Relaxed structures from a DFT study of these cases:
- a 2-atom Ru cluster on α-cristobalite SiO2(101) with 4.9 NH2 per nm²
- a single Ru adatom on α-cristobalite SiO2(101) with 4.9 NH2 per nm²
- a 3-atom Ru cluster on α-cristobalite SiO2(101) with 4.9 NH2 per nm²
- a 4-atom Ru cluster on α-cristobalite SiO2(101) with 4.9 NH2 per nm²
- a 5-atom Ru cluster on α-cristobalite SiO2(101) with 4.9 NH2 per nm²
- a 6-atom Ru cluster on α-cristobalite SiO2(101) with 4.9 NH2 per nm²

They can include metastable forms and reference structures, such as a clean host or a free molecule. Learned potentials proposed many of the starting structures, and made any amorphous part.

A slab (H24N8O56Ru6Si32, net moment 6 μB), relaxed in r2SCAN+rVV10 with the first 40 atoms held:
126
Lattice="12.8567 0 0 -2.0524 12.6918 0 0 0 27.6" pbc="T T F"
H 7.08 2.814 2
H 3.353 5.987 2
H -0.375 9.16 2
H 8.755 12.333 2
H 1.73 0.184 2.474
H 10.859 3.357 2.474
H 7.132 6.53 2.474
H 3.405 9.703 2.474
O 5.86 1.102 3.332
O 2.133 4.275 3.332
O 11.262 7.448 3.332
O 7.535 10.621 3.332
Si 6.589 2.542 3.355
Si 2.862 5.715 3.355
Si -0.866 8.888 3.355
Si 8.264 12.061 3.355
Si 2.254 0.294 3.843
O 9.267 0.518 3.774
Si 11.383 3.467 3.843
O 5.539 3.691 3.774
Si 7.656 6.64 3.843
O 1.812 6.864 3.774
Si 3.929 9.813 3.843
O 10.941 10.037 3.774
O 0 2.816 3.898
O 9.129 5.989 3.898
O 5.402 9.162 3.898
O 1.675 12.335 3.898
Si 5.232 0.017 4.345
O 2.383 1.84 4.29
Si 1.505 3.19 4.345
O 11.512 5.013 4.29
Si 10.634 6.363 4.345
O 7.785 8.186 4.29
Si 6.907 9.536 4.345
O 4.058 11.359 4.29
O 7.806 2.578 4.414
O 4.078 5.75 4.414
O 0.351 8.923 4.414
O 9.48 12.096 4.414
Si 5.371 4.893 4.836
Si 10.771 11.235 4.838
Si 9.11 1.732 4.86
O 10.418 2.674 4.866
O 6.679 5.84 4.871
Si 1.649 8.062 4.867
O 2.951 9.023 4.863
O -0.775 12.185 4.867
O 1.58 3.795 5.829
O 10.659 7.044 5.783
O 6.957 10.162 5.833
O 5.256 0.6 5.853
O 5.122 4.279 6.312
O 10.469 10.651 6.302
O 8.949 1.306 6.425
O 1.507 7.511 6.387
Si 1.061 3.685 7.343
Si 10.142 6.942 7.299
Si 6.43 9.931 7.339
Si 4.71 0.386 7.354
O 9.307 5.53 7.401
O 5.611 8.529 7.374
O 0.26 2.285 7.547
O 1.882 11.667 7.478
O 0.121 4.932 7.65
O 9.187 8.186 7.605
O 3.688 1.582 7.71
O 7.303 3.87 7.742
O -0.275 10.172 7.723
O 5.404 11.151 7.678
Si 5.792 4.45 7.762
Si 11.096 10.821 7.77
Si 9.503 1.455 7.938
Si 2.037 7.654 7.911
O 10.992 0.872 8.074
O 3.536 7.067 8.075
O -1.554 12.396 8.124
O 5.89 6.004 8.199
O 11.512 6.991 8.178
O 5.936 0.432 8.409
Si 12.566 1.071 8.45
O 2.325 3.691 8.362
Si 8.693 4.428 8.383
Si 5.087 7.403 8.397
O 2.109 9.226 8.356
Si 1.155 10.522 8.353
O 9.58 3.034 8.505
O 7.571 9.95 8.456
Si 3.562 2.754 8.826
Si 5.216 12.284 8.813
O 8.506 0.643 8.909
O 4.928 3.636 8.865
O 10.177 10.161 8.895
Si -0.335 5.85 8.994
O 1.094 6.858 8.962
Si 8.889 9.097 9.01
H 7.582 5.974 9.633
Ru 11.275 3.891 9.682
N 8.164 5.151 9.94
N 5.441 7.915 10.002
N 0.87 11.093 10.008
H 0.451 12.027 9.99
N 0.018 1.371 10.115
H 1.085 4.158 10.155
H 5.515 8.913 10.165
N 0.242 4.702 10.334
Ru 11.183 7.652 10.334
N 5.106 11.539 10.349
N 3.285 2.11 10.371
H 7.582 4.569 10.539
H 4.291 10.974 10.542
H 2.334 1.871 10.624
H -0.285 2.248 10.558
Ru 10.125 5.614 10.608
H 1.717 11.18 10.566
H 12.592 0.61 10.725
Ru 8.52 7.518 10.679
H 4.947 7.481 10.77
N 8.584 9.526 10.858
Ru 0.696 7.748 10.999
H 7.701 9.944 11.139
H 3.838 2.385 11.165
Ru -0.38 9.686 11.169
H 5.33 12.097 11.16
H 0.229 5.034 11.293
H 9.363 9.899 11.391

A slab (H24N8O56Ru6Si32, net moment 4 μB), relaxed in PBEsol with the first 40 atoms held:
126
Lattice="12.8567 0 0 -2.0524 12.6918 0 0 0 27.6" pbc="T T F"
H 7.08 2.814 2
H 3.353 5.987 2
H -0.375 9.16 2
H 8.755 12.333 2
H 1.73 0.184 2.474
H 10.859 3.357 2.474
H 7.132 6.53 2.474
H 3.405 9.703 2.474
O 5.86 1.102 3.332
O 2.133 4.275 3.332
O 11.262 7.448 3.332
O 7.535 10.621 3.332
Si 6.589 2.542 3.355
Si 2.862 5.715 3.355
Si -0.866 8.888 3.355
Si 8.264 12.061 3.355
Si 2.254 0.294 3.843
O 9.267 0.518 3.774
Si 11.383 3.467 3.843
O 5.539 3.691 3.774
Si 7.656 6.64 3.843
O 1.812 6.864 3.774
Si 3.929 9.813 3.843
O 10.941 10.037 3.774
O 0 2.816 3.898
O 9.129 5.989 3.898
O 5.402 9.162 3.898
O 1.675 12.335 3.898
Si 5.232 0.017 4.345
O 2.383 1.84 4.29
Si 1.505 3.19 4.345
O 11.512 5.013 4.29
Si 10.634 6.363 4.345
O 7.785 8.186 4.29
Si 6.907 9.536 4.345
O 4.058 11.359 4.29
O 7.806 2.578 4.414
O 4.078 5.75 4.414
O 0.351 8.923 4.414
O 9.48 12.096 4.414
Si 10.767 11.238 4.841
Si 9.113 1.726 4.863
O 10.423 2.673 4.879
Si 5.378 4.89 4.858
O 6.682 5.848 4.882
Si 1.658 8.063 4.881
O 2.954 9.034 4.879
O -0.767 12.179 4.887
O 1.569 3.803 5.842
O 10.731 7.064 5.803
O 6.941 10.158 5.835
O 5.209 0.522 5.895
O 5.162 4.282 6.35
O 10.379 10.677 6.307
O 8.938 1.224 6.401
O 1.571 7.514 6.417
O 9.267 5.454 7.161
Si 1.019 3.601 7.343
Si 10.056 6.877 7.264
Si 4.675 0.394 7.42
Si 6.445 9.958 7.359
O 0.258 2.179 7.468
O 5.551 8.589 7.452
O 9.136 8.134 7.641
O -0.338 10.121 7.617
O 3.707 1.658 7.711
O -0.039 4.779 7.659
O 5.442 11.207 7.686
O 1.773 11.724 7.692
Si 5.795 4.48 7.832
Si 11.053 10.826 7.753
Si 9.531 1.435 7.9
O 7.295 3.892 7.92
Si 1.995 7.658 7.99
O 10.994 0.758 8.05
O 5.857 6.049 8.229
O -1.513 12.368 8.194
O 9.689 3.028 8.299
O 3.51 7.155 8.328
O 2.231 3.694 8.419
Si 8.767 4.489 8.397
O 11.307 6.893 8.369
O 7.63 9.954 8.423
Si 1.013 10.499 8.417
O 5.915 0.429 8.47
Si 12.545 1.036 8.459
Si 5.105 7.446 8.493
O 1.996 9.223 8.472
Si 5.238 12.325 8.84
O 8.522 0.693 8.932
Si 3.516 2.791 8.87
O 4.857 3.718 8.93
Si -0.366 5.833 8.865
O 0.968 6.816 8.906
O 10.151 10.188 8.943
Si 8.862 8.996 9.103
Ru 10.83 4.059 9.822
N -0.037 1.437 10.117
N 5.605 7.956 10.125
N 0.483 10.835 10.081
H 5.502 8.975 10.251
H 0.313 11.836 10.256
N 3.201 2.115 10.396
Ru 10.316 7.372 10.37
N 5.157 11.576 10.395
H 12.257 2.222 10.499
N -0.317 5.062 10.484
Ru 9.071 5.34 10.504
H 2.219 1.952 10.642
H 6.389 5.078 10.554
Ru -1.364 9.668 10.64
H 12.671 0.635 10.74
H 0.522 4.502 10.693
Ru 7.759 7.434 10.727
H 7.442 10.139 10.743
H 4.227 11.302 10.712
N 8.204 9.453 10.787
H 1.136 10.502 10.798
H 5.049 7.508 10.864
N 7.129 5.53 11.102
H 5.61 12.105 11.141
H 3.811 2.255 11.194
H -0.49 5.729 11.258
H 8.876 9.633 11.545
H 6.949 5.362 12.099
Ru 11.293 8.208 12.261

A slab (H24N8O56Ru6Si32, net moment 6 μB), relaxed in rev-vdW-DF2 with the first 40 atoms held:
126
Lattice="12.8567 0 0 -2.0524 12.6918 0 0 0 27.6" pbc="T T F"
H 7.08 2.814 2
H 3.353 5.987 2
H -0.375 9.16 2
H 8.755 12.333 2
H 1.73 0.184 2.474
H 10.859 3.357 2.474
H 7.132 6.53 2.474
H 3.405 9.703 2.474
O 5.86 1.102 3.332
O 2.133 4.275 3.332
O 11.262 7.448 3.332
O 7.535 10.621 3.332
Si 6.589 2.542 3.355
Si 2.862 5.715 3.355
Si -0.866 8.888 3.355
Si 8.264 12.061 3.355
Si 2.254 0.294 3.843
O 9.267 0.518 3.774
Si 11.383 3.467 3.843
O 5.539 3.691 3.774
Si 7.656 6.64 3.843
O 1.812 6.864 3.774
Si 3.929 9.813 3.843
O 10.941 10.037 3.774
O 0 2.816 3.898
O 9.129 5.989 3.898
O 5.402 9.162 3.898
O 1.675 12.335 3.898
Si 5.232 0.017 4.345
O 2.383 1.84 4.29
Si 1.505 3.19 4.345
O 11.512 5.013 4.29
Si 10.634 6.363 4.345
O 7.785 8.186 4.29
Si 6.907 9.536 4.345
O 4.058 11.359 4.29
O 7.806 2.578 4.414
O 4.078 5.75 4.414
O 0.351 8.923 4.414
O 9.48 12.096 4.414
Si 9.111 1.728 4.88
O 10.427 2.674 4.893
Si 5.373 4.889 4.856
O 6.687 5.841 4.897
Si 1.649 8.059 4.884
O 2.959 9.023 4.891
Si 10.772 11.232 4.855
O -0.767 12.186 4.894
O 1.584 3.795 5.843
O 10.666 7.052 5.796
O 6.962 10.169 5.845
O 5.256 0.6 5.868
O 5.117 4.265 6.338
O 10.454 10.63 6.32
O 1.482 7.495 6.408
O 8.936 1.293 6.453
Si 10.132 6.927 7.316
Si 4.69 0.373 7.37
Si 1.049 3.672 7.362
O 9.32 5.49 7.393
O 5.602 8.504 7.368
Si 6.418 9.92 7.353
O 1.858 11.643 7.484
O 0.254 2.256 7.561
O 9.144 8.152 7.641
O 3.653 1.572 7.726
O 0.088 4.919 7.664
O 5.368 11.135 7.691
O 7.313 3.832 7.784
Si 5.798 4.428 7.797
O -0.286 10.107 7.755
Si 11.086 10.789 7.798
Si 2.033 7.625 7.936
Si 9.5 1.424 7.975
O 10.99 0.814 8.101
O 3.534 7.012 8.077
O 5.913 5.99 8.244
O 11.507 7.002 8.218
O -1.524 12.368 8.156
O 2.304 3.695 8.411
Si 8.708 4.419 8.429
Si 5.082 7.388 8.42
O 2.128 9.203 8.403
Si 1.146 10.494 8.385
O 5.905 0.422 8.454
Si 12.57 1.041 8.485
O 7.542 9.945 8.503
O 9.595 3.007 8.568
Si 3.545 2.738 8.866
O 4.924 3.617 8.911
O 10.152 10.146 8.933
Si 5.19 12.26 8.851
O 8.495 0.615 8.958
Si -0.353 5.82 9.035
O 1.096 6.825 9.009
Si 8.86 9.069 9.063
H 7.559 6.006 9.653
Ru 11.253 3.859 9.775
N 8.141 5.172 9.976
N 5.406 7.927 10.03
H 0.439 12.022 10.028
N 0.859 11.079 10.051
N 0.024 1.33 10.163
H 1.077 4.139 10.206
H 5.481 8.935 10.184
N 3.271 2.075 10.414
N 0.223 4.681 10.394
Ru 11.162 7.649 10.356
N 5.078 11.503 10.395
H -0.297 2.205 10.62
H 7.555 4.591 10.59
Ru 10.098 5.62 10.61
H 4.231 10.979 10.608
H 1.719 11.172 10.607
H 2.31 1.835 10.669
H 12.596 0.549 10.764
H 4.894 7.495 10.8
Ru 8.486 7.509 10.762
N 8.575 9.516 10.931
Ru 0.676 7.774 11.008
H 3.827 2.362 11.213
Ru -0.4 9.706 11.232
H 7.692 9.946 11.229
H 5.348 12.058 11.206
H 0.236 5.046 11.352
H 9.375 9.893 11.448
